Ba₄LaCrTi₄O₁₅ (Cmmm, #65)
functional: r²SCAN+U
m*h,∥c: 4.6 m_0
effective mass of holes in the a direction: 13 m_0

C14H9Cl2N3O3S (P-1)
functional: r²SCAN+rVV10
hole effective mass at 20° from [110]: 31 m_0

Li₂CuFeO₄ (P2/m, #10)
functional: r²SCAN+U
b-axis hole effective mass: 0.96 m_0
effective mass of holes in the a direction: 4.3 m_0

LiAsO₂ (P2₁/c, #14)
functional: r²SCAN+rVV10
b-axis hole effective mass: 1.1 m_0
hole effective mass at 16° from [101]: 5.7 m_0
hole effective mass at 8° from [101̄]: 17 m_0